When In_Bi (site 2 of 3) in trigonal platinum dibismuthide [P31m] (1 in 18) is calculated with DFT-PBEsol, the substitution energy E_sub is 0.05 eV.

When Hf2O8SiTi [Pm] is calculated with DFT-PBEsol, the average volume per atom is 10.8 Å³ per atom.

When V_Ge^{0} (site 2 of 2) in GeSi5 [P3m1] (48-atom cell) is calculated with DFT-PBE, the average outward relaxation of the first-neighbor shell around the defect is -0.153 Å and the maximum host-atom displacement is 0.361 Å.

We ran PBE+D3(BJ) on As_Se in beta-indium(II) selenide (1 in 16) (remark: doubtful: the moment doesn't fit the electron count, so bands are partly filled on this k-mesh) and found that its net μ_spin per cell is 0.555 Bohr magnetons and its largest atomic spin magnetic moment is 0.060 Bohr magnetons.

We ran DFT-PBEsol on BiMg3 [Pm-3m] and found that its electronic density of states near the Fermi level (within about 0.2 eV) is 0.376 states/eV per atom and its average Fermi velocity is 10.32 10⁵ m/s.

When the (001) facet of HfN3Zr2 [I4/mmm] (20.6 Å film) is calculated with DFT (LDA) (remark: doubtful: it includes the strain energy of another functional's geometry), the surface formation energy is 1.97 J/m^2.

When Cu_As^{0} in AsCuNa [P63/mmc] (24-atom cell, from the pure elements) is calculated with DFT-r2SCAN (remark: doubtful: it includes the strain energy of another functional's geometry), the energy of formation is 2.15 eV.

When the (001) surface of CaMoO4 [I41/a] (13.8 Å film) is calculated with HSE06@PBE, the ionization energy is 8.50 eV.

When a sheet of TiSn2Se6 [R-3] (1 layer) is calculated with DFT (LDA), the calculated electronic band gap is 0.00 eV.

We ran DFT-r2SCAN on K substituting for Cs in rock-salt CsCl [Fm-3m] (1 in 16) and found that its lattice parameter a is 6.969 Å, its ⟨d⟩ from the doped site to its 6 NNs is 3.320 Å and its relative change in volume per atom is -1.663 %.

When the (110) facet of zinc-blende cadmium(II) telluride (11.7 Å film) is calculated with DFT-PBEsol (remark: doubtful: it includes the strain energy of another functional's geometry), the surface formation energy is 0.27 J/m^2.

We ran r2SCAN+D3(BJ) on a 2D form of ordered WS1.5Te0.5 [Pmc21] (2 layers) (remark: doubtful) and found that its ionization energy is 4.02 eV.

When the (001) facet of CoCu [P2/m] (12.1 Å film) is calculated with DFT-PBEsol, the magnetic moment is 0.81 Bohr magnetons per atom.

We ran MACE-MPA-0 (machine-learned potential) on KNa2Nb3O9 [P3m1] and found that its highest zone-center phonon frequency of the computed cell is 884.8 cm-1 and its mixing energy relative to KNbO3 and NaNbO3 in the R3m structure is 2.130 meV atom⁻¹.

In experiments on SiC (P63mc), the band gap is 3.3 eV (2H, 298 K, indirect, approximate). When 2H-carborundum is calculated with HSEsol, the calculated electronic band gap is 3.14 eV.

When a neutral P vacancy in Al2PAs [R3m] (28-atom cell, from the pure elements) is calculated with PET-OMat-S+D3(BJ) (machine-learned potential), the energy of formation is 4.02 eV.

When F_O (site 3 of 6) in CuO2Zn [P3m1] (1 in 18) is calculated with vdW-DF2 (remark: doubtful: it includes the strain energy of another functional's geometry), the substitution energy E_sub is -1.56 eV.

We ran DFT-PBE on Al_Si in HfMoSi [Pnma] (12.5% Al) and found that its electronic density of states near the Fermi level (within about 0.4 eV) is 0.382 states/eV per atom.

When a 2D form of tetradymite-type Sb2SeTe2 [R-3m] (1 layer) is calculated with PBE+D3(BJ), the CBM depth below vacuum is 4.21 eV.

We ran PBE+D3(BJ) on P_S (site 2 of 3) in NbS3SeW [Pmm2] (16.7% P) and found that its electronic density of states near the Fermi level (within about 0.4 eV) is 0.496 states/eV per atom.

We ran MACE-MPA-0 (machine-learned potential) on MoSi4Ti [F222] and found that its enthalpy of formation is -0.52 eV per atom.

We ran DFT-PBE on the (110) facet of ordered Ba0.75Sr0.25 [Fm-3m] (10.3 Å film) (remark: doubtful: it includes the strain energy of another functional's geometry) and found that its surface formation energy is 0.33 J/m^2.

When Ta_Sn in ordered Sn0.5Ge0.5 [R-3m] (1 in 14) is calculated with PET-OMat-S (machine-learned potential), the substitution energy E_sub is 2.70 eV.

Experimentally, SiO2 (amorphous) has an ionisation energy of 9.4 eV. We ran DFT (LDA) on the (001) facet of stishovite (silicon(IV) oxide) [P42/mnm] (8.1 Å film) and found that its ionization energy is 6.93 eV.